Q: What does r²SCAN+U give for ZnCr2O4 (space group Fd-3m) (at 600 K)?
A: The phonon frequency below which 50% of the heat is carried for a grain size of 100 nm is 112 1/cm and the phonon frequency below which 90% of the heat is carried for a grain size of 100 nm is 274 1/cm.

Task: estimate the DFT-r2SCAN result for α-Y2NCl3 (at 300 K).
Answer: phonon frequency below which 50% of the heat is carried for a grain size of 100 nm 86 1/cm and phonon frequency below which 90% of the heat is carried for a grain size of 100 nm 485 1/cm

Q: What does r²SCAN+U give for clinopyroxene NaFeGe2O6 (at 300 K)?
A: The phonon frequency below which 50% of the heat is carried for a grain size of 100 nm is 77 1/cm and the phonon frequency below which 90% of the heat is carried for a grain size of 100 nm is 246 1/cm.

Q: What does DFT-r2SCAN give for Mg3Se2S (space group No. 71) (at 300 K)?
A: The phonon frequency below which 50% of the heat is carried for a grain size of 100 nm is 90 1/cm and the phonon frequency below which 90% of the heat is carried for a grain size of 100 nm is 207 1/cm.

Task: estimate the DFT-r2SCAN result for Ca2CuF6 (space group No. 64) (at 300 K).
Answer: phonon frequency below which 50% of the heat is carried for a grain size of 100 nm 78 1/cm and phonon frequency below which 90% of the heat is carried for a grain size of 100 nm 250 1/cm

Task: estimate the r²SCAN+U result for ZnNiGeO4 (space group No. 91) (at 600 K).
Answer: phonon frequency below which 50% of the heat is carried for a grain size of 100 nm 84 1/cm and phonon frequency below which 90% of the heat is carried for a grain size of 100 nm 203 1/cm

Q: What does DFT-r2SCAN give for Rb2PtF6 (space group No. 164) (at 300 K)?
A: The phonon frequency below which 50% of the heat is carried for a grain size of 100 nm is 45 1/cm and the phonon frequency below which 90% of the heat is carried for a grain size of 100 nm is 200 1/cm.

Task: estimate the r²SCAN+U result for MnPtAsO6 (space group No. 15) (at 600 K).
Answer: phonon frequency below which 50% of the heat is carried for a grain size of 100 nm 92 1/cm and phonon frequency below which 90% of the heat is carried for a grain size of 100 nm 234 1/cm

Task: estimate the r²SCAN+U result for ZnFeP2O7 (space group No. 2) (at 600 K).
Answer: phonon frequency below which 50% of the heat is carried for a grain size of 100 nm 84 1/cm and phonon frequency below which 90% of the heat is carried for a grain size of 100 nm 478 1/cm

Q: What does DFT-r2SCAN give for δ′-Ti2N (space group No. 141) (at 600 K)?
A: The phonon frequency below which 50% of the heat is carried for a grain size of 100 nm is 146 1/cm and the phonon frequency below which 90% of the heat is carried for a grain size of 100 nm is 251 1/cm.

Q: What does r²SCAN+rVV10 give for Mg2TeS (space group No. 160) (at 600 K)?
A: The phonon frequency below which 50% of the heat is carried for a grain size of 100 nm is 63 1/cm and the phonon frequency below which 90% of the heat is carried for a grain size of 100 nm is 148 1/cm.

Task: estimate the DFT-r2SCAN result for vaterite-type ErBO3 (space group No. 15) (at 600 K).
Answer: phonon frequency below which 50% of the heat is carried for a grain size of 100 nm 68 1/cm and phonon frequency below which 90% of the heat is carried for a grain size of 100 nm 394 1/cm

Q: What does r²SCAN+rVV10 give for Ag2MgP2S6 (space group C2/c) (at 300 K)?
A: The phonon frequency below which 50% of the heat is carried for a grain size of 100 nm is 45 1/cm and the phonon frequency below which 90% of the heat is carried for a grain size of 100 nm is 147 1/cm.

Q: What does DFT-r2SCAN give for Sr7H12Cl2 (space group No. 174) (at 300 K)?
A: The phonon frequency below which 50% of the heat is carried for a grain size of 100 nm is 82 1/cm and the phonon frequency below which 90% of the heat is carried for a grain size of 100 nm is 125 1/cm.

Q: What does DFT-r2SCAN give for Al2SiSe (space group No. 122) (at 600 K)?
A: The phonon frequency below which 50% of the heat is carried for a grain size of 100 nm is 81 1/cm and the phonon frequency below which 90% of the heat is carried for a grain size of 100 nm is 147 1/cm.

Q: What does DFT-r2SCAN give for ScSeS (space group No. 12) (at 600 K)?
A: The phonon frequency below which 50% of the heat is carried for a grain size of 100 nm is 69 1/cm and the phonon frequency below which 90% of the heat is carried for a grain size of 100 nm is 189 1/cm.